Computed values

## Pr5Si4 (space group P6/mmm)
r²SCAN results
remark: 4f moments left out
highest magnetic moment on any atom: 0.14 μ_B
net magnetization: 0.05 T
unsigned degree of spin polarisation at EF: 6 %

## Ce₄Ge₆Tc₇ (space group No. 229)
r²SCAN results
highest magnetic moment on any atom: 0.32 μ_B
net magnetization: 0.10 T
unsigned degree of spin polarisation at EF: 24 %
energy by which FM order is favored over the best competing order: 7.6 meV per magnetic atom

## Hf2Ti19Al39 (space group Pmmm)
r²SCAN results
highest magnetic moment on any atom: 0.49 μ_B
net magnetization: 0.01 T
unsigned degree of spin polarisation at EF: 4 %
energy by which FM order is favored over the best competing order: 10 meV per magnetic atom

## MnO₆Sr₂Ti (space group No. 123)
r²SCAN results
highest magnetic moment on any atom: 2.41 μ_B
net magnetization: 0.00 T
energy by which FM order is favored over the best competing order: -56 meV per magnetic atom

## La6FeTe8 (space group I-4)
r2SCAN+rVV10 results
highest magnetic moment on any atom: 1.79 μ_B
net magnetization: 0.00 T
energy by which FM order is favored over the best competing order: -4.4 meV per magnetic atom

## Bi₄IrMn (space group No. 18)
r2SCAN+rVV10 results
highest magnetic moment on any atom: 3.77 μ_B
net magnetization: 0.25 T
unsigned degree of spin polarisation at EF: 30 %
energy by which FM order is favored over the best competing order: 13 meV per magnetic atom

## Fe₃NiZr₂ (space group No. 51)
r²SCAN results
remark: the magnetic order is undecided
highest magnetic moment on any atom: 2.56 μ_B
net magnetization: 0.76 T
unsigned degree of spin polarisation at EF: 22 %
energy by which FM order is favored over the best competing order: 2 meV per magnetic atom

## La₉O₂₆Si₆ (space group No. 143)
r²SCAN results
remark: the magnetic order is undecided
highest magnetic moment on any atom: 0.65 μ_B
net magnetization: 0.02 T
energy by which FM order is favored over the best competing order: 0.0 meV per magnetic atom